Computed values

Within PBEsol with a finer k-mesh on r2SCAN+rVV10 geometries, a shorted metal-ferroelectric-metal structure of Pca2_1 HfO2(001) with W(110) as top and bottom electrodes (8 cation planes thick, bcc W strained to fit the film, abrupt single-domain model, polarization counted from cubic fluorite, with 1/2 H added for each outermost cation at its top interface, polarized toward the top interface) (remark: the same calculation in HSE06 missed its lab check) is found to have an electron barrier (interface that the polarization points away from) of 1.57 eV, an electron barrier (interface that the polarization points toward) of 1.88 eV, a hole barrier (interface that the polarization points away from) of 2.82 eV and a hole barrier (interface that the polarization points toward) of 2.51 eV. a shorted capacitor of wurtzite AlN (0001) on Pt(111) and under Ti-ended TiN(111) (8 cation planes thick, fcc Pt and rock-salt TiN strained to fit the film, abrupt single-domain model, polarized toward the top interface) was studied in TASK on r2SCAN+rVV10 geometries (remark: the same calculation in HSE06 missed its lab check; an electrode reconstructed), where its electron barrier (interface that the polarization points away from) equals 4.36 eV, its electron barrier (interface that the polarization points toward) equals 3.38 eV, its hole barrier (interface that the polarization points away from) equals 1.62 eV and its hole barrier (interface that the polarization points toward) equals 2.61 eV. ferroelectric orthorhombic (Pca2_1) Hf0.5Zr0.5O2(001) sandwiched between short-circuited Si-terminated CoSi2(001) electrodes (8 cation planes thick, ordered alloy, fluorite-type CoSi2 strained to fit the film, abrupt single-domain model, polarization counted from cubic fluorite, with 1/2 O added and 1/2 H added for each outermost cation at its top interface, polarized toward the top interface) was studied in TASK on r2SCAN+rVV10 geometries (remark: the same calculation in HSE06 missed its lab check; the electrode is strained by up to 5.1%; an electrode reconstructed; electrons in the film probably pin an interface's barrier), where its electron barrier (interface that the polarization points away from) equals 1.72 eV, its electron barrier (interface that the polarization points toward) equals 0.48 eV, its hole barrier (interface that the polarization points away from) equals 3.59 eV and its hole barrier (interface that the polarization points toward) equals 4.83 eV. a short-circuited Ni(111)/HfO2(111)/Ni(111) capacitor with the film in the ferroelectric Pca2_1 phase (6 cation monolayers, single-domain state, abrupt contacts to face-centred cubic Ni strained onto the film, P defined relative to centrosymmetric cubic fluorite) was studied in r2SCAN+rVV10 (remark: the same calculation in HSE06 missed its lab check), where its electron barrier (interface that the polarization points away from) equals 1.89 eV, its electron barrier (interface that the polarization points toward) equals 1.97 eV, its hole barrier (interface that the polarization points away from) equals 3.05 eV and its hole barrier (interface that the polarization points toward) equals 2.97 eV. a wurtzite Al0.67Sc0.33N(0001) capacitor with short-circuited Pt(111) electrodes (8 cation planes, ordered alloy, rarer cation in zigzag chains, fcc Pt strained to fit, abrupt single-domain slab, top electrode terminated by an Ru plane in place of its first Pt plane, P pointing away from the top interface) was studied in RPBE on r2SCAN+rVV10 geometries (remark: the same calculation in HSE06 missed its lab check; an electrode reconstructed), where its electron barrier (interface that the polarization points away from) equals 1.42 eV, its electron barrier (interface that the polarization points toward) equals 2.01 eV, its hole barrier (interface that the polarization points away from) equals 1.60 eV and its hole barrier (interface that the polarization points toward) equals 1.01 eV. Within LDA on r2SCAN+rVV10 geometries, a shorted capacitor of wurtzite Al0.67Sc0.33N (0001) between Mo(110) electrodes (8 cation planes thick, ordered alloy with zigzag chains of the rarer cation, bcc Mo strained to fit the film, abrupt single-domain model, with W in place of the metal of the electrode's first plane at its top interface, polarized away from the top interface) (remark: the same calculation in HSE06 missed its lab check) is found to have an electron barrier (interface that the polarization points away from) of 0.75 eV, an electron barrier (interface that the polarization points toward) of 1.12 eV, a hole barrier (interface that the polarization points away from) of 2.05 eV and a hole barrier (interface that the polarization points toward) of 1.68 eV. Within PBEsol on r2SCAN+rVV10 geometries, a shorted capacitor of wurtzite AlN (0001) between Pt(111) electrodes (8 cation planes thick, fcc Pt strained to fit the film, abrupt single-domain model, with 1 N removed and 1 O added for each outermost cation at its top interface, polarized away from the top interface) (remark: the same calculation in HSE06 missed its lab check; an electrode reconstructed) is found to have an electron barrier (interface that the polarization points away from) of 2.36 eV, an electron barrier (interface that the polarization points toward) of 2.95 eV, a hole barrier (interface that the polarization points away from) of 1.88 eV and a hole barrier (interface that the polarization points toward) of 1.29 eV. a shorted metal/Al0.67Sc0.33N/metal structure ((0001)-oriented wurtzite film, Ru(0001) electrodes) (8 cation planes thick, ordered alloy with zigzag chains of the rarer cation, hcp Ru strained to fit the film, abrupt single-domain model, with 1/3 N added for each outermost cation at its top interface, polarized away from the top interface) was studied in PBEsol with a finer k-mesh on r2SCAN+rVV10 geometries (remark: the same calculation in HSE06 missed its lab check), where its electron barrier (interface that the polarization points away from) equals 1.64 eV, its electron barrier (interface that the polarization points toward) equals 1.38 eV, its hole barrier (interface that the polarization points away from) equals 1.11 eV and its hole barrier (interface that the polarization points toward) equals 1.37 eV. a shorted metal/Al0.86Sc0.14N/metal structure ((0001)-oriented wurtzite film, Ti(0001) electrodes) (8-cation-layer film, minority cations ordered in zigzag chains, hcp-Ti electrodes strained to the film lattice, monodomain) was studied in PBEsol on r2SCAN+rVV10 geometries (remark: the same calculation in HSE06 missed its lab check; an interface reacted), where its electron barrier (interface that the polarization points away from) equals 0.61 eV, its electron barrier (interface that the polarization points toward) equals 1.62 eV, its hole barrier (interface that the polarization points away from) equals 2.78 eV and its hole barrier (interface that the polarization points toward) equals 1.78 eV. a wurtzite Al0.67Sc0.33N(0001) capacitor with short-circuited W(110) electrodes (8 cation planes thick, ordered alloy with zigzag chains of the rarer cation, bcc W strained to fit the film, abrupt single-domain model, with 1 N added for each outermost cation at its top interface, polarized away from the top interface) was studied in PBEsol on r2SCAN+rVV10 geometries (remark: the same calculation in HSE06 missed its lab check; an electrode reconstructed), where its electron barrier (interface that the polarization points away from) equals 2.01 eV, its electron barrier (interface that the polarization points toward) equals 1.05 eV, its hole barrier (interface that the polarization points away from) equals 0.51 eV and its hole barrier (interface that the polarization points toward) equals 1.47 eV. a RuAl(110)/Pca2_1-Hf0.5Zr0.5O2(001)/RuAl(110) heterostructure under short-circuit boundary conditions (8 cation planes thick, ordered alloy, CsCl-type RuAl strained to fit the film, abrupt single-domain model, polarization counted from cubic fluorite, with 1/2 O removed and 1/2 F added for each outermost cation at its top interface, polarized away from the top interface) was studied in PBEsol with a finer k-mesh on r2SCAN+rVV10 geometries (remark: the same calculation in HSE06 missed its lab check), where its electron barrier (interface that the polarization points away from) equals 1.31 eV, its electron barrier (interface that the polarization points toward) equals 1.46 eV, its hole barrier (interface that the polarization points away from) equals 2.74 eV and its hole barrier (interface that the polarization points toward) equals 2.59 eV. a short-circuited Pt(111)/Hf0.5Zr0.5O2(111)/Pt(111) capacitor with the film in the ferroelectric Pca2_1 phase (6 cation planes thick, ordered alloy, fcc Pt strained to fit the film, abrupt single-domain model, polarization counted from cubic fluorite, with 1 O added for each outermost cation at its top interface, polarized away from the top interface) was studied in PBEsol on r2SCAN+rVV10 geometries (remark: the same calculation in HSE06 missed its lab check; an electrode reconstructed), where its electron barrier (interface that the polarization points away from) equals 2.67 eV, its electron barrier (interface that the polarization points toward) equals 2.10 eV, its hole barrier (interface that the polarization points away from) equals 1.33 eV and its hole barrier (interface that the polarization points toward) equals 1.90 eV. a T-phase (P4mm) PbZr0.5Ti0.5O3 (001) layer between two grounded Pt (001) contacts (16 cation planes thick, ending in (Zr,Ti)O2 below and PbO above, ordered alloy, fcc Pt strained to fit the film, abrupt single-domain model, polarized away from the top interface) was studied in HSE06 band edges on the r2SCAN+rVV10 line-up (remark: this method missed its lab check), where its electron barrier (interface that the polarization points away from) equals 2.28 eV, its electron barrier (interface that the polarization points toward) equals 1.21 eV, its hole barrier (interface that the polarization points away from) equals 1.26 eV and its hole barrier (interface that the polarization points toward) equals 2.34 eV. a shorted capacitor of wurtzite ZnO (0001) between V-ended VN(111) electrodes (8 cation planes thick, rock-salt VN strained to fit the film, single domain) was studied in r2SCAN+rVV10 (remark: the same calculation in HSE06 missed its lab check; an electrode reconstructed; an interface reacted; carriers spilled into the film in r2SCAN+rVV10, so barriers and fields reflect a pinned band edge, not the interface), where its electron barrier (interface that the polarization points away from) equals -1.04 eV, its electron barrier (interface that the polarization points toward) equals 0.22 eV, its hole barrier (interface that the polarization points away from) equals 2.23 eV and its hole barrier (interface that the polarization points toward) equals 0.96 eV. Within TASK on r2SCAN+rVV10 geometries, a shorted capacitor of polar (Pca21) ZrO2 (001) on Ti-ended TiN(111) and under Mo(110) (8 cation planes thick, rock-salt TiN and bcc Mo strained to fit the film, abrupt single-domain model, polarization counted from cubic fluorite, polarized away from the top interface) (remark: the same calculation in HSE06 missed its lab check; a band edge is near the Fermi level in r2SCAN+rVV10, so carriers may spill into the film; electrons in the film probably pin an interface's barrier) is found to have an electron barrier (interface that the polarization points away from) of 1.59 eV, an electron barrier (interface that the polarization points toward) of 0.23 eV, a hole barrier (interface that the polarization points away from) of 3.54 eV and a hole barrier (interface that the polarization points toward) of 4.90 eV.